Simulation summary

r²SCAN run on Mg3ZnO4 (R-3m, #166) finished: ρ = 4.482 g/cm3, mean nearest-neighbour distance = 2.100 angstrom, unit cell dimension a = 2.983 angstrom, c lattice constant = 29.18 angstrom, minimum distance from Zn to any other atom = 2.136 angstrom
GGA-PBEsol run on Os4Al3Si (P4/mmm, #123) finished: ρ = 13.71 g/cm3, mean nearest-neighbour distance = 2.554 angstrom, unit cell dimension a = 2.969 angstrom, c lattice constant = 11.96 angstrom, average Os-site bond length (first coordination sphere) = 2.681 angstrom
r2SCAN+rVV10 run on ZrWS3Te (P3m1) finished: ρ = 6.234 g/cm3, mean nearest-neighbour distance = 2.545 angstrom, unit cell dimension a = 3.499 angstrom, c lattice constant = 12.53 angstrom, average nearest-neighbor distance at the 6-coordinate W site = 2.461 angstrom
r²SCAN run on KNaZn2Sb2 (P-3m1, #164) finished: ρ = 4.254 g/cm3, mean nearest-neighbour distance = 2.904 angstrom, unit cell dimension a = 4.500 angstrom, average nearest-neighbor distance at the 3-coordinate Sb site = 2.603 angstrom
GGA-PBEsol run on BaZnIn2Ge (Imm2, #44) finished: ρ = 6.636 g/cm3, mean nearest-neighbour distance = 2.895 angstrom, unit cell dimension a = 4.701 angstrom, lattice constant b = 4.793 angstrom, c lattice constant = 11.22 angstrom, average nearest-neighbor distance at the 4-coordinate Zn site = 2.789 angstrom
r²SCAN run on NiAgIn (F-43m, #216) finished: ρ = 8.518 g/cm3, mean nearest-neighbour distance = 2.612 angstrom, unit cell dimension a = 6.031 angstrom, average nearest-neighbor distance at the 4-coordinate Ag site = 2.612 angstrom
GGA-PBEsol run on CaLaZn3In (P3m1, #156) finished: ρ = 5.908 g/cm3, mean nearest-neighbour distance = 2.836 angstrom, unit cell dimension a = 4.597 angstrom, c lattice constant = 7.525 angstrom, average nearest-neighbor distance at the 14-coordinate Ca site = 3.330 angstrom
r²SCAN run on SrMg6Y (P4/mmm, #123) finished: ρ = 2.419 g/cm3, mean nearest-neighbour distance = 3.299 angstrom, unit cell dimension a = 6.805 angstrom, c lattice constant = 4.778 angstrom, average nearest-neighbor distance at the 12-coordinate Sr site = 3.455 angstrom
HSE06 run on YSc2AlN4 (Pmmm, #47) finished: ρ = 4.762 g/cm3, mean nearest-neighbour distance = 2.176 angstrom, unit cell dimension a = 3.141 angstrom, lattice constant b = 4.607 angstrom, c lattice constant = 6.311 angstrom, average nearest-neighbor distance at the 6-coordinate Al site = 2.168 angstrom
r²SCAN run on WTi3N4 (Pmm2, #25) finished: ρ = 8.142 g/cm3, mean nearest-neighbour distance = 2.134 angstrom, unit cell dimension a = 2.867 angstrom, lattice constant b = 5.483 angstrom, c lattice constant = 4.975 angstrom, average nearest-neighbor distance at the 6-coordinate Ti site = 2.155 angstrom
r²SCAN run on CdWN2 (P6_3/mmc, #194) finished: ρ = 11.77 g/cm3, mean nearest-neighbour distance = 2.204 angstrom, unit cell dimension a = 2.970 angstrom, c lattice constant = 11.98 angstrom, average nearest-neighbor distance at the 6-coordinate Cd site = 2.444 angstrom
r²SCAN run on Ba3HfZrTiO9 (P3m1, #156) finished: ρ = 6.900 g/cm3, mean nearest-neighbour distance = 2.203 angstrom, unit cell dimension a = 5.829 angstrom, c lattice constant = 7.145 angstrom, average distance between Zr and its 6 nearest neighbours = 2.103 angstrom, average distance between Ti and its 6 nearest neighbours = 1.993 angstrom
r²SCAN run on RuCo3Al4 (P4/mmm, #123) finished: ρ = 6.777 g/cm3, mean nearest-neighbour distance = 2.474 angstrom, unit cell dimension a = 2.872 angstrom, c lattice constant = 11.46 angstrom, average nearest-neighbor distance at the 14-coordinate Ru site = 2.687 angstrom
r2SCAN+D3(BJ) run on AlPSeS2 (C2/m, #12) finished: ρ = 2.805 g/cm3, mean nearest-neighbour distance = 2.257 angstrom, unit cell dimension a = 16.42 angstrom, lattice constant b = 3.317 angstrom, c lattice constant = 9.892 angstrom, angle between the a and c axes of the conventional cell = 118.0 degrees
r²SCAN run on MgRh3B (Pm-3m, #221) finished: ρ = 8.463 g/cm3, mean nearest-neighbour distance = 2.204 angstrom, unit cell dimension a = 4.071 angstrom, average nearest-neighbor distance at the 2-coordinate Rh site = 2.035 angstrom
r²SCAN run on Ta2S5 (C2/c, #15) finished: ρ = 5.668 g/cm3, mean nearest-neighbour distance = 2.300 angstrom, unit cell dimension a = 15.17 angstrom, lattice constant b = 6.234 angstrom, c lattice constant = 6.718 angstrom, angle between the a and c axes of the conventional cell = 105.6 degrees
r²SCAN run on HfAgPtPd (Pmmm, #47) finished: ρ = 14.53 g/cm3, mean nearest-neighbour distance = 2.772 angstrom, unit cell dimension a = 3.689 angstrom, lattice constant b = 4.138 angstrom, c lattice constant = 4.401 angstrom, average nearest-neighbor distance at the 12-coordinate Ag site = 2.888 angstrom
r²SCAN run on PdB (Cmcm, #63) finished: ρ = 9.318 g/cm3, mean nearest-neighbour distance = 2.016 angstrom, unit cell dimension a = 3.467 angstrom, lattice constant b = 7.701 angstrom, c lattice constant = 3.130 angstrom, average nearest-neighbor distance at the 7-coordinate Pd site = 2.404 angstrom
r²SCAN run on Y2PdSn3 (Cm) finished: ρ = 7.320 g/cm3, mean nearest-neighbour distance = 2.825 angstrom, unit cell dimension a = 11.31 angstrom, lattice constant b = 4.561 angstrom, c lattice constant = 7.263 angstrom, angle between the a and c axes of the conventional cell = 129.1 degrees
r²SCAN run on Mg2CdZnTe4 (P3m1) finished: ρ = 4.653 g/cm3, mean nearest-neighbour distance = 2.749 angstrom, unit cell dimension a = 4.517 angstrom, c lattice constant = 14.88 angstrom, average nearest-neighbor distance at the 4-coordinate Te site = 2.775 angstrom
r²SCAN run on TaTiW6 (P4/mmm) finished: ρ = 17.24 g/cm3, mean nearest-neighbour distance = 2.749 angstrom, unit cell dimension a = 4.491 angstrom, c lattice constant = 6.358 angstrom, average nearest-neighbor distance at the 8-coordinate Ti site = 2.746 angstrom
r²SCAN run on Au2In (Fd-3m, #227) finished: ρ = 13.85 g/cm3, mean nearest-neighbour distance = 2.944 angstrom, unit cell dimension a = 7.873 angstrom, average nearest-neighbor distance at the 6-coordinate Au site = 2.783 angstrom
HSE06 run on Rb2TeBr4 (I4/mmm, #139) finished: ρ = 3.548 g/cm3, mean nearest-neighbour distance = 3.004 angstrom, unit cell dimension a = 7.944 angstrom, c lattice constant = 9.168 angstrom, average nearest-neighbor distance at the 4-coordinate Te site = 2.755 angstrom
r²SCAN run on AgTl4AlSe8 (P-42m, #111) finished: ρ = 6.358 g/cm3, mean nearest-neighbour distance = 2.559 angstrom, unit cell dimension a = 5.979 angstrom, c lattice constant = 11.57 angstrom, average nearest-neighbor distance at the 4-coordinate Tl site = 2.693 angstrom
HSE06 run on MgZn5CdSe7 (Cm) finished: ρ = 4.948 g/cm3, mean nearest-neighbour distance = 2.486 angstrom, unit cell dimension a = 29.41 angstrom, lattice constant b = 4.092 angstrom, c lattice constant = 5.782 angstrom, angle between the a and c axes of the conventional cell = 101.3 degrees
r²SCAN run on PtSn3S7Se (R3m, #160) finished: ρ = 5.039 g/cm3, mean nearest-neighbour distance = 2.485 angstrom, unit cell dimension a = 7.436 angstrom, c lattice constant = 17.64 angstrom, average nearest-neighbor distance at the 6-coordinate Pt site = 2.404 angstrom
r²SCAN run on CuAl4GaO8 (R3m) finished: ρ = 4.647 g/cm3, mean nearest-neighbour distance = 1.865 angstrom, unit cell dimension a = 5.680 angstrom, c lattice constant = 14.17 angstrom, average distance between Ga and its 4 nearest neighbours = 1.956 angstrom, average distance between Al and its 4 nearest neighbours = 1.879 angstrom
r²SCAN run on In5Ga2P7 (I-4m2, #119) finished: ρ = 4.577 g/cm3, mean nearest-neighbour distance = 2.483 angstrom, unit cell dimension a = 4.077 angstrom, c lattice constant = 40.62 angstrom, average nearest-neighbor distance at the 4-coordinate P site = 2.503 angstrom
GGA-PBEsol run on Ta2FeZn3 (R-3m, #166) (remark: not the ground state) finished: ρ = 12.24 g/cm3, mean nearest-neighbour distance = 2.586 angstrom, unit cell dimension a = 4.886 angstrom, c lattice constant = 12.09 angstrom, average nearest-neighbor distance at the 16-coordinate Ta site = 2.906 angstrom
r²SCAN run on Hg3MgSe4 (R3m, #160) finished: ρ = 6.809 g/cm3, mean nearest-neighbour distance = 2.640 angstrom, unit cell dimension a = 4.339 angstrom, c lattice constant = 42.26 angstrom, average nearest-neighbor distance at the 4-coordinate Mg site = 2.600 angstrom
HSE06 run on Mg3HgS2Se2 (Pmm2) finished: ρ = 4.080 g/cm3, mean nearest-neighbour distance = 2.506 angstrom, unit cell dimension a = 4.158 angstrom, lattice constant b = 8.301 angstrom, c lattice constant = 5.844 angstrom, average distance between Mg and its 4 nearest neighbours = 2.516 angstrom
r²SCAN run on CsK3Au2Bi2 (Pm, #6) finished: ρ = 5.810 g/cm3, mean nearest-neighbour distance = 3.153 angstrom, unit cell dimension a = 6.459 angstrom, lattice constant b = 6.958 angstrom, c lattice constant = 7.161 angstrom, angle between the a and c axes of the conventional cell = 109.4 degrees